Relaxed structures from a DFT study of interstitial H at the prismatic ⟨a⟩ edge dislocation in Zr (P63/mmc)

They can include metastable forms and reference structures, such as a clean host or a free molecule. Learned potentials proposed many of the starting structures, and made any amorphous part.

The defect in the dipole's cell (HZr648), relaxed in PBEsol with the first 416 atoms held:
649
Lattice="42.8226 0 0 1.4974 33.2304 0 0 0 10.2462" pbc="T T T"
Zr 22.397 1.718 0.001
Zr 19.105 1.843 0.001
Zr 2.595 1.905 0.001
Zr 5.899 1.98 0.001
Zr 9.207 1.999 0
Zr 12.515 1.992 0
Zr 15.815 1.95 0.001
Zr 27.325 4.314 0.002
Zr 24.057 4.397 0.002
Zr 40.414 4.427 0.001
Zr 20.778 4.509 0.001
Zr 0.894 4.551 0.001
Zr 17.471 4.646 0.001
Zr 4.231 4.682 0.001
Zr 7.544 4.727 0
Zr 10.853 4.735 0
Zr 14.162 4.714 0.001
Zr 28.981 7.032 0.002
Zr 32.212 7.011 0.002
Zr 35.45 7.041 0.002
Zr 25.745 7.098 0.002
Zr 38.702 7.116 0.001
Zr 22.488 7.199 0.002
Zr 41.988 7.227 0.001
Zr 19.185 7.325 0.002
Zr 2.51 7.369 0
Zr 5.886 7.537 -0.001
Zr 15.815 7.493 0.002
Zr 9.193 7.571 0
Zr 12.492 7.559 0
Zr 27.467 9.833 0.002
Zr 30.615 9.784 0.002
Zr 33.768 9.786 0.002
Zr 36.917 9.84 0.002
Zr 24.33 9.92 0.002
Zr 40.05 9.937 0.001
Zr 21.213 10.041 0.002
Zr 43.151 10.082 0
Zr 18.153 10.219 0.001
Zr 3.355 10.304 0
Zr 6.324 10.525 0
Zr 15.158 10.459 0
Zr 9.267 10.57 -0.001
Zr 12.204 10.558 0.001
Zr 29.077 12.608 0.002
Zr 32.178 12.577 0.002
Zr 35.278 12.61 0.002
Zr 25.98 12.685 0.002
Zr 38.373 12.695 0.002
Zr 22.896 12.801 0.002
Zr 41.447 12.831 0.001
Zr 1.659 13.036 0
Zr 19.847 12.976 0.001
Zr 4.687 13.236 0
Zr 16.818 13.181 0.001
Zr 7.727 13.33 0
Zr 10.751 13.344 0
Zr 13.777 13.309 0.001
Zr 27.572 15.465 0.002
Zr 24.507 15.57 0.001
Zr 21.46 15.733 0.001
Zr 42.86 15.772 0.001
Zr 18.414 15.911 0.001
Zr 3.085 15.954 0
Zr 15.351 16.044 0
Zr 6.154 16.076 0
Zr 9.221 16.135 0
Zr 12.281 16.124 0
Zr 23.054 18.491 0.001
Zr 19.999 18.65 0.001
Zr 4.565 18.797 0
Zr 16.923 18.771 0
Zr 7.654 18.88 0
Zr 10.747 18.906 0
Zr 13.839 18.861 0
Zr 21.606 21.376 0
Zr 18.519 21.497 0
Zr 6.061 21.604 0
Zr 12.302 21.647 0
Zr 15.416 21.59 0
Zr 9.18 21.653 0
Zr 20.145 24.205 0
Zr 17.028 24.303 0
Zr 7.579 24.374 0
Zr 10.735 24.395 0
Zr 13.888 24.37 0
Zr 22.065 26.892 0
Zr 18.805 26.991 0
Zr 5.873 27.066 0.001
Zr 9.109 27.109 0
Zr 12.341 27.111 0
Zr 15.57 27.069 0
Zr 20.538 29.638 0
Zr 17.263 29.738 0
Zr 7.441 29.791 0
Zr 10.717 29.817 0
Zr 13.992 29.8 0
Zr 22.217 32.285 0.001
Zr 18.929 32.405 0.001
Zr 5.774 32.464 0.001
Zr 9.064 32.509 0
Zr 12.359 32.514 0
Zr 15.648 32.483 0.001
Zr 20.722 0.927 2.562
Zr 17.437 1.04 2.562
Zr 4.252 1.104 2.562
Zr 7.548 1.144 2.562
Zr 10.858 1.146 2.562
Zr 14.158 1.115 2.562
Zr 25.674 3.481 2.563
Zr 22.4 3.577 2.563
Zr 42.074 3.641 2.563
Zr 19.111 3.702 2.562
Zr 2.565 3.772 2.562
Zr 5.868 3.815 2.562
Zr 9.192 3.811 2.562
Zr 12.52 3.81 2.562
Zr 15.829 3.793 2.562
Zr 30.59 6.118 2.563
Zr 33.822 6.127 2.563
Zr 24.126 6.227 2.563
Zr 27.36 6.154 2.563
Zr 37.06 6.177 2.563
Zr 20.871 6.325 2.563
Zr 40.314 6.259 2.563
Zr 0.78 6.364 2.562
Zr 4.149 6.444 2.561
Zr 7.514 6.436 2.561
Zr 10.855 6.436 2.562
Zr 14.204 6.439 2.563
Zr 17.565 6.43 2.563
Zr 32.183 8.837 2.564
Zr 25.886 8.916 2.563
Zr 29.029 8.854 2.564
Zr 35.339 8.866 2.564
Zr 38.481 8.937 2.563
Zr 22.765 9.011 2.563
Zr 41.598 9.038 2.562
Zr 19.672 9.122 2.563
Zr 1.852 9.156 2.561
Zr 7.788 9.242 2.561
Zr 10.742 9.245 2.56
Zr 13.693 9.245 2.559
Zr 4.849 9.253 2.56
Zr 16.643 9.253 2.563
Zr 27.494 11.63 2.563
Zr 30.61 11.58 2.564
Zr 33.733 11.583 2.563
Zr 36.851 11.641 2.563
Zr 24.39 11.719 2.563
Zr 39.957 11.738 2.563
Zr 21.299 11.835 2.563
Zr 43.042 11.869 2.562
Zr 3.256 12.031 2.561
Zr 18.245 11.991 2.562
Zr 6.252 12.135 2.561
Zr 9.245 12.12 2.561
Zr 12.247 12.128 2.562
Zr 15.234 12.129 2.562
Zr 32.161 14.324 2.564
Zr 25.983 14.445 2.563
Zr 29.068 14.361 2.563
Zr 22.905 14.56 2.562
Zr 41.419 14.58 2.563
Zr 19.847 14.716 2.562
Zr 1.649 14.751 2.562
Zr 4.686 14.91 2.562
Zr 16.806 14.877 2.562
Zr 7.721 14.977 2.562
Zr 10.741 14.984 2.562
Zr 13.764 14.97 2.562
Zr 24.488 17.296 2.563
Zr 21.44 17.472 2.562
Zr 18.396 17.64 2.562
Zr 3.083 17.668 2.562
Zr 6.146 17.778 2.561
Zr 9.209 17.829 2.561
Zr 12.265 17.821 2.561
Zr 15.333 17.754 2.562
Zr 23.052 20.226 2.562
Zr 20.008 20.408 2.561
Zr 16.929 20.532 2.562
Zr 4.534 20.555 2.562
Zr 7.631 20.631 2.562
Zr 13.832 20.615 2.561
Zr 10.731 20.654 2.562
Zr 21.695 23.168 2.561
Zr 18.584 23.295 2.561
Zr 6 23.404 2.562
Zr 12.303 23.443 2.561
Zr 15.45 23.387 2.561
Zr 9.15 23.45 2.561
Zr 20.449 26.014 2.561
Zr 17.187 26.119 2.561
Zr 7.483 26.199 2.562
Zr 10.718 26.221 2.562
Zr 13.95 26.192 2.561
Zr 22.161 28.705 2.562
Zr 18.88 28.819 2.561
Zr 5.808 28.908 2.562
Zr 15.611 28.906 2.561
Zr 9.079 28.956 2.562
Zr 12.346 28.957 2.561
Zr 20.542 31.496 2.562
Zr 17.265 31.596 2.562
Zr 7.425 31.656 2.562
Zr 10.708 31.683 2.562
Zr 13.991 31.662 2.562
Zr 22.397 1.718 5.124
Zr 19.105 1.843 5.124
Zr 2.595 1.905 5.124
Zr 5.899 1.98 5.124
Zr 9.207 1.999 5.123
Zr 12.515 1.992 5.123
Zr 15.815 1.95 5.124
Zr 27.325 4.314 5.125
Zr 24.057 4.397 5.125
Zr 40.414 4.427 5.124
Zr 20.778 4.509 5.124
Zr 0.894 4.551 5.124
Zr 17.471 4.646 5.124
Zr 4.231 4.682 5.124
Zr 7.544 4.728 5.123
Zr 10.853 4.735 5.123
Zr 14.162 4.714 5.124
Zr 28.981 7.032 5.125
Zr 32.212 7.011 5.125
Zr 35.45 7.041 5.125
Zr 25.745 7.098 5.125
Zr 38.702 7.116 5.125
Zr 22.489 7.199 5.125
Zr 41.988 7.227 5.124
Zr 19.185 7.325 5.125
Zr 2.51 7.369 5.123
Zr 5.886 7.537 5.122
Zr 15.815 7.493 5.125
Zr 9.193 7.571 5.123
Zr 12.492 7.559 5.123
Zr 27.467 9.833 5.125
Zr 30.615 9.784 5.125
Zr 33.768 9.786 5.125
Zr 36.917 9.84 5.125
Zr 24.33 9.92 5.125
Zr 40.05 9.937 5.124
Zr 21.213 10.041 5.125
Zr 43.151 10.082 5.123
Zr 18.153 10.219 5.124
Zr 3.355 10.304 5.123
Zr 6.324 10.525 5.123
Zr 15.158 10.459 5.123
Zr 9.267 10.57 5.123
Zr 12.204 10.558 5.124
Zr 29.077 12.608 5.125
Zr 32.178 12.577 5.125
Zr 35.278 12.609 5.125
Zr 25.98 12.685 5.125
Zr 38.373 12.694 5.125
Zr 22.896 12.801 5.125
Zr 41.447 12.831 5.124
Zr 1.659 13.036 5.123
Zr 19.847 12.975 5.125
Zr 4.687 13.236 5.123
Zr 16.818 13.181 5.124
Zr 7.727 13.33 5.123
Zr 10.75 13.344 5.123
Zr 13.776 13.309 5.124
Zr 27.572 15.465 5.125
Zr 24.507 15.57 5.124
Zr 21.46 15.733 5.124
Zr 42.86 15.772 5.124
Zr 18.414 15.911 5.124
Zr 3.085 15.954 5.123
Zr 15.351 16.044 5.124
Zr 6.154 16.076 5.123
Zr 9.221 16.135 5.123
Zr 12.281 16.124 5.123
Zr 23.054 18.491 5.124
Zr 19.999 18.65 5.124
Zr 4.565 18.797 5.123
Zr 16.923 18.771 5.124
Zr 7.654 18.88 5.123
Zr 10.747 18.906 5.123
Zr 13.839 18.861 5.123
Zr 21.606 21.376 5.123
Zr 18.519 21.497 5.123
Zr 6.061 21.604 5.123
Zr 12.302 21.647 5.123
Zr 15.416 21.59 5.123
Zr 9.18 21.653 5.123
Zr 20.145 24.205 5.123
Zr 17.028 24.303 5.123
Zr 7.579 24.374 5.123
Zr 10.735 24.395 5.123
Zr 13.888 24.37 5.123
Zr 22.065 26.892 5.123
Zr 18.805 26.991 5.123
Zr 5.873 27.066 5.124
Zr 9.109 27.109 5.123
Zr 12.341 27.111 5.123
Zr 15.57 27.069 5.123
Zr 20.538 29.638 5.123
Zr 17.263 29.738 5.123
Zr 7.441 29.791 5.123
Zr 10.717 29.817 5.123
Zr 13.992 29.8 5.123
Zr 22.217 32.285 5.124
Zr 18.929 32.405 5.124
Zr 5.774 32.464 5.124
Zr 9.064 32.509 5.124
Zr 12.359 32.514 5.123
Zr 15.648 32.483 5.124
Zr 20.722 0.927 7.685
Zr 17.437 1.04 7.685
Zr 4.252 1.104 7.685
Zr 7.547 1.144 7.685
Zr 10.857 1.146 7.685
Zr 14.158 1.115 7.685
Zr 25.674 3.481 7.686
Zr 22.4 3.577 7.686
Zr 42.074 3.641 7.686
Zr 19.111 3.702 7.685
Zr 2.565 3.772 7.686
Zr 5.868 3.815 7.685
Zr 9.192 3.811 7.685
Zr 12.52 3.81 7.685
Zr 15.829 3.793 7.685
Zr 30.59 6.118 7.686
Zr 33.822 6.127 7.686
Zr 24.126 6.227 7.686
Zr 27.36 6.154 7.686
Zr 37.06 6.177 7.686
Zr 20.871 6.325 7.686
Zr 40.314 6.259 7.686
Zr 0.78 6.364 7.685
Zr 4.149 6.444 7.684
Zr 7.513 6.436 7.684
Zr 10.855 6.436 7.685
Zr 14.203 6.439 7.686
Zr 17.565 6.43 7.686
Zr 32.183 8.837 7.687
Zr 25.886 8.916 7.686
Zr 29.029 8.854 7.687
Zr 35.339 8.866 7.687
Zr 38.481 8.937 7.686
Zr 22.765 9.011 7.686
Zr 41.598 9.038 7.685
Zr 19.672 9.122 7.686
Zr 1.852 9.156 7.684
Zr 7.788 9.242 7.684
Zr 10.742 9.245 7.683
Zr 13.693 9.245 7.682
Zr 4.849 9.253 7.683
Zr 16.643 9.253 7.686
Zr 27.495 11.63 7.686
Zr 30.61 11.58 7.687
Zr 33.733 11.583 7.687
Zr 36.851 11.641 7.686
Zr 24.39 11.719 7.686
Zr 39.957 11.738 7.686
Zr 21.299 11.835 7.686
Zr 43.042 11.869 7.685
Zr 3.256 12.031 7.684
Zr 18.245 11.991 7.685
Zr 6.252 12.135 7.684
Zr 9.245 12.12 7.684
Zr 12.247 12.129 7.685
Zr 15.234 12.129 7.685
Zr 32.161 14.324 7.687
Zr 25.983 14.445 7.686
Zr 29.068 14.36 7.687
Zr 22.905 14.56 7.686
Zr 41.419 14.58 7.686
Zr 19.847 14.716 7.685
Zr 1.649 14.751 7.685
Zr 4.686 14.91 7.685
Zr 16.806 14.877 7.685
Zr 7.721 14.977 7.685
Zr 10.741 14.984 7.685
Zr 13.764 14.969 7.685
Zr 24.488 17.296 7.686
Zr 21.44 17.472 7.685
Zr 18.396 17.64 7.685
Zr 3.083 17.668 7.685
Zr 6.146 17.778 7.684
Zr 9.209 17.829 7.684
Zr 12.265 17.821 7.684
Zr 15.333 17.754 7.685
Zr 23.052 20.226 7.685
Zr 20.008 20.408 7.684
Zr 16.929 20.532 7.684
Zr 4.534 20.555 7.685
Zr 7.631 20.631 7.685
Zr 13.832 20.615 7.684
Zr 10.731 20.654 7.685
Zr 21.695 23.168 7.684
Zr 18.584 23.295 7.684
Zr 6 23.404 7.685
Zr 12.303 23.443 7.684
Zr 15.45 23.387 7.684
Zr 9.15 23.45 7.684
Zr 20.449 26.014 7.684
Zr 17.187 26.119 7.684
Zr 7.483 26.199 7.685
Zr 10.719 26.221 7.684
Zr 13.95 26.192 7.684
Zr 22.161 28.705 7.685
Zr 18.88 28.819 7.685
Zr 5.808 28.908 7.685
Zr 15.611 28.906 7.684
Zr 9.079 28.956 7.684
Zr 12.346 28.957 7.685
Zr 20.542 31.496 7.685
Zr 17.265 31.596 7.685
Zr 7.425 31.656 7.685
Zr 10.708 31.683 7.685
Zr 13.991 31.662 7.685
Zr 32.232 1.541 0.003
Zr 25.671 1.623 0.001
Zr 28.945 1.565 0.001
Zr 35.516 1.577 0.002
Zr 38.801 1.661 -0.001
Zr 42.101 1.77 0.001
Zr 30.591 4.269 0.002
Zr 33.857 4.276 0.002
Zr 37.129 4.334 0.001
Zr 30.637 15.403 0.002
Zr 33.693 15.403 0.002
Zr 36.758 15.467 0.002
Zr 39.818 15.589 0.002
Zr 32.153 18.241 0.001
Zr 26.093 18.335 0.002
Zr 29.134 18.253 0.002
Zr 35.175 18.253 0.001
Zr 38.213 18.344 0.002
Zr 41.252 18.512 0.001
Zr 1.486 18.677 0.001
Zr 27.657 21.089 0.001
Zr 30.643 21.102 0.004
Zr 36.633 21.096 0.005
Zr 24.652 21.218 0
Zr 39.637 21.226 0.002
Zr 42.686 21.39 -0.001
Zr 2.953 21.513 0
Zr 26.247 23.966 0
Zr 35.085 23.994 0.023
Zr 23.23 24.094 0
Zr 1.311 24.214 -0.001
Zr 4.433 24.309 0
Zr 25.377 26.791 -0.001
Zr 32.082 26.788 0.007
Zr 27.108 29.433 0
Zr 30.419 29.418 0
Zr 33.732 29.425 0.001
Zr 23.827 29.512 0.001
Zr 4.166 29.725 0
Zr 28.78 32.109 0.002
Zr 32.079 32.088 0.001
Zr 35.4 32.068 0.009
Zr 38.7 32.144 -0.001
Zr 25.5 32.178 0.001
Zr 2.483 32.37 0
Zr 33.682 25.619 2.545
Zr 37.142 25.708 2.528
Zr 35.403 28.55 2.518
Zr 27.289 0.741 2.563
Zr 30.574 0.721 2.564
Zr 33.879 0.728 2.562
Zr 24.009 0.812 2.562
Zr 37.176 0.788 2.563
Zr 40.47 0.89 2.562
Zr 0.961 1.021 2.562
Zr 28.942 3.429 2.563
Zr 32.22 3.415 2.563
Zr 35.497 3.449 2.563
Zr 38.779 3.529 2.562
Zr 35.254 14.363 2.564
Zr 38.342 14.453 2.564
Zr 30.62 17.098 2.563
Zr 33.681 17.101 2.562
Zr 27.552 17.173 2.563
Zr 36.751 17.173 2.562
Zr 39.816 17.309 2.563
Zr 42.86 17.497 2.562
Zr 29.12 19.91 2.562
Zr 32.143 19.88 2.562
Zr 35.169 19.909 2.562
Zr 26.079 20.025 2.562
Zr 38.207 20.03 2.564
Zr 41.234 20.242 2.562
Zr 1.454 20.431 2.562
Zr 33.61 22.638 2.557
Zr 27.731 22.746 2.561
Zr 30.681 22.677 2.562
Zr 36.553 22.746 2.566
Zr 24.743 22.981 2.561
Zr 39.528 22.992 2.562
Zr 42.573 23.185 2.56
Zr 2.862 23.314 2.561
Zr 27.124 25.72 2.561
Zr 30.423 25.672 2.562
Zr 23.758 25.888 2.561
Zr 40.48 25.897 2.556
Zr 43.794 26.03 2.56
Zr 4.239 26.132 2.562
Zr 28.775 28.514 2.563
Zr 32.08 28.493 2.565
Zr 25.471 28.57 2.562
Zr 38.747 28.574 2.555
Zr 42.062 28.71 2.559
Zr 2.532 28.826 2.561
Zr 30.423 31.236 2.562
Zr 27.123 31.273 2.563
Zr 33.723 31.253 2.564
Zr 37.066 31.278 2.561
Zr 23.835 31.371 2.562
Zr 40.362 31.353 2.559
Zr 43.675 31.49 2.561
Zr 4.145 31.591 2.562
H 35.401 26.587 3.099
Zr 32.235 1.541 5.125
Zr 25.672 1.622 5.124
Zr 28.945 1.564 5.125
Zr 35.512 1.576 5.124
Zr 38.8 1.66 5.124
Zr 42.1 1.77 5.124
Zr 30.591 4.268 5.125
Zr 33.857 4.278 5.125
Zr 37.129 4.333 5.125
Zr 30.637 15.402 5.125
Zr 33.693 15.404 5.125
Zr 36.758 15.467 5.125
Zr 39.818 15.589 5.125
Zr 32.152 18.24 5.123
Zr 26.092 18.335 5.124
Zr 29.134 18.254 5.125
Zr 35.175 18.255 5.123
Zr 38.211 18.344 5.124
Zr 41.251 18.513 5.123
Zr 1.485 18.677 5.123
Zr 27.656 21.088 5.122
Zr 30.643 21.105 5.122
Zr 33.642 21.094 5.126
Zr 36.632 21.102 5.128
Zr 24.652 21.218 5.124
Zr 39.637 21.226 5.123
Zr 42.684 21.391 5.123
Zr 2.953 21.513 5.123
Zr 26.247 23.965 5.122
Zr 29.187 23.987 5.127
Zr 32.136 23.98 5.119
Zr 38.017 23.978 5.121
Zr 23.23 24.094 5.123
Zr 41.042 24.102 5.125
Zr 1.31 24.213 5.121
Zr 4.433 24.31 5.123
Zr 25.38 26.791 5.124
Zr 28.742 26.792 5.123
Zr 32.084 26.785 5.133
Zr 38.851 26.778 5.121
Zr 42.18 26.888 5.121
Zr 2.631 26.99 5.123
Zr 27.111 29.431 5.125
Zr 30.428 29.417 5.128
Zr 33.755 29.41 5.12
Zr 37.081 29.401 5.114
Zr 23.828 29.511 5.124
Zr 40.386 29.482 5.123
Zr 43.699 29.617 5.122
Zr 4.166 29.725 5.123
Zr 28.783 32.107 5.124
Zr 32.083 32.081 5.124
Zr 35.398 32.075 5.126
Zr 38.695 32.136 5.121
Zr 25.501 32.177 5.125
Zr 41.99 32.237 5.122
Zr 2.482 32.369 5.124
Zr 35.078 23.967 5.164
Zr 35.445 26.775 5.165
Zr 27.29 0.74 7.686
Zr 30.579 0.72 7.684
Zr 33.879 0.722 7.689
Zr 24.009 0.812 7.685
Zr 37.171 0.786 7.682
Zr 40.469 0.89 7.684
Zr 0.961 1.021 7.685
Zr 28.943 3.429 7.686
Zr 32.221 3.413 7.686
Zr 35.496 3.448 7.686
Zr 38.779 3.529 7.685
Zr 35.254 14.363 7.687
Zr 38.342 14.453 7.686
Zr 30.619 17.098 7.686
Zr 33.681 17.1 7.685
Zr 27.552 17.172 7.686
Zr 36.751 17.173 7.685
Zr 39.816 17.308 7.686
Zr 42.861 17.496 7.685
Zr 29.12 19.909 7.685
Zr 32.142 19.881 7.684
Zr 35.17 19.907 7.687
Zr 26.079 20.023 7.685
Zr 38.209 20.027 7.687
Zr 41.234 20.239 7.685
Zr 1.454 20.429 7.684
Zr 27.725 22.741 7.684
Zr 30.671 22.663 7.687
Zr 33.602 22.651 7.683
Zr 36.548 22.736 7.695
Zr 24.742 22.983 7.684
Zr 39.53 22.977 7.679
Zr 42.575 23.181 7.682
Zr 2.862 23.314 7.684
Zr 27.132 25.715 7.682
Zr 30.447 25.668 7.686
Zr 33.759 25.66 7.692
Zr 37.084 25.73 7.684
Zr 23.758 25.888 7.684
Zr 40.462 25.897 7.684
Zr 43.789 26.027 7.682
Zr 4.239 26.131 7.685
Zr 28.781 28.51 7.684
Zr 32.099 28.492 7.688
Zr 25.472 28.569 7.685
Zr 35.404 28.559 7.688
Zr 38.721 28.565 7.678
Zr 42.059 28.708 7.68
Zr 2.532 28.825 7.684
Zr 30.428 31.238 7.687
Zr 33.725 31.245 7.686
Zr 27.127 31.271 7.686
Zr 37.063 31.268 7.682
Zr 23.836 31.37 7.685
Zr 40.356 31.356 7.682
Zr 43.673 31.488 7.684
Zr 4.145 31.591 7.685
Zr 33.646 21.096 10.241
Zr 29.185 23.986 10.245
Zr 32.134 23.977 10.242
Zr 38.033 23.973 10.227
Zr 41.046 24.095 10.24
Zr 28.735 26.793 10.245
Zr 35.438 26.799 10.198
Zr 38.845 26.789 10.243
Zr 42.181 26.888 10.242
Zr 2.631 26.99 10.245
Zr 37.105 29.418 10.241
Zr 40.396 29.485 10.239
Zr 43.701 29.617 10.244
Zr 41.992 32.239 10.245
